Simulation summary

Within GGA-PBEsol, HfTi3O8 (C222) (-1% biaxial strain in the (001) plane) is found to have a total energy per atom referenced to zero strain of 1.717 meV atom⁻¹ and an avg. in-plane stress (+ = tension) of -2.084 GPa.